Computed values

TiTaN [Pnma] was studied in DFT (r2SCAN), where its DOS at the Fermi level equals 0.28 per eV per atom.
TaW [Cmmm] was studied in DFT (r2SCAN), where its DOS at the Fermi level equals 0.76 per eV per atom.
Within DFT (r2SCAN), Co₂NiP [I4̄] is found to have a DOS at the Fermi level of 0.46 per eV per atom.
Within DFT (r2SCAN), CrNi₅Pd₂ [I4/mmm] is found to have a DOS at the Fermi level of 1.02 per eV per atom.
Within DFT (r2SCAN), YNi₂B₂C [I4/mmm] is found to have a DOS at the Fermi level of 0.55 per eV per atom.
Within DFT (r2SCAN), Sc₅InGa₆ [Immm] is found to have a DOS at the Fermi level of 0.42 per eV per atom.
Within DFT (r2SCAN), Mg2Pt2Al [C2/c] is found to have a DOS at the Fermi level of 0.23 per eV per atom.
SrMg₄Pd [Pmma] was studied in DFT (r2SCAN), where its DOS at the Fermi level equals 0.52 per eV per atom.
ScAu [P21/m] was studied in DFT (r2SCAN), where its DOS at the Fermi level equals 0.70 per eV per atom.
Within DFT (r2SCAN), Ga₄SnBi [F4̄3m] is found to have a DOS at the Fermi level of 0.45 per eV per atom.
CaScP [I4/mmm] was studied in DFT (r2SCAN), where its DOS at the Fermi level equals 0.49 per eV per atom.
Within DFT (r2SCAN), V6Fe5Ru [Immm] is found to have a DOS at the Fermi level of 0.94 per eV per atom.
MgPd₄Pt₂ [C2/m] was studied in DFT (r2SCAN), where its DOS at the Fermi level equals 1.07 per eV per atom.
Within DFT (r2SCAN), Y₈Ge₃PSe₄ [R3̄m] is found to have a DOS at the Fermi level of 0.16 per eV per atom.
Within r2SCAN+rVV10, Y₆C₂Bi₃ [I4/mmm] is found to have a DOS at the Fermi level of 0.32 per eV per atom.
Within DFT (r2SCAN), La₃Pd₂ZnIn₃ [P6̄2m] is found to have a DOS at the Fermi level of 0.45 per eV per atom.
BaMgAgAl [R3m] was studied in DFT (r2SCAN), where its DOS at the Fermi level equals 0.59 per eV per atom.
LaCoGa₄ [Cmcm] was studied in DFT (r2SCAN), where its DOS at the Fermi level equals 0.37 per eV per atom.
VCoIr [P6₃/mmc] was studied in DFT (r2SCAN), where its DOS at the Fermi level equals 0.42 per eV per atom.
RuPdAl₂ [P4/mmm] was studied in DFT (r2SCAN), where its DOS at the Fermi level equals 0.19 per eV per atom.
Within DFT (r2SCAN), Rh7PtGa4 [P-1] is found to have a DOS at the Fermi level of 0.70 per eV per atom.
Ba13Ca2 [P-1] was studied in DFT (r2SCAN), where its DOS at the Fermi level equals 0.94 per eV per atom.
Gd₂YIrAu₂In₃ [Amm2] was studied in DFT (r2SCAN), where its DOS at the Fermi level equals 0.57 per eV per atom.
MgIn₁₂Bi₇ [R3̄] was studied in r2SCAN+rVV10, where its DOS at the Fermi level equals 0.42 per eV per atom.
Within DFT (r2SCAN), NbNi₄Al₅ [P4/mmm] is found to have a DOS at the Fermi level of 0.37 per eV per atom.
ZrTa₂Nb₆ [C2/m] was studied in DFT (r2SCAN), where its DOS at the Fermi level equals 1.36 per eV per atom.
Within r2SCAN+rVV10, BiHgN [C2/m] is found to have a DOS at the Fermi level of 0.035 per eV per atom.
SrMg₄Ga [Cmcm] was studied in DFT (r2SCAN), where its DOS at the Fermi level equals 0.50 per eV per atom.
Within DFT (r2SCAN), Sr2Ni4SnSb3 [P-4m2] is found to have a DOS at the Fermi level of 0.54 per eV per atom.
CaLaPd₂Ge₄ [Amm2] was studied in DFT (r2SCAN), where its DOS at the Fermi level equals 0.38 per eV per atom.
Within DFT (r2SCAN), CoSi [P2₁/c] is found to have a DOS at the Fermi level of 0.097 per eV per atom.
TiTaW₆ [P4/mmm] was studied in DFT (r2SCAN), where its DOS at the Fermi level equals 0.53 per eV per atom.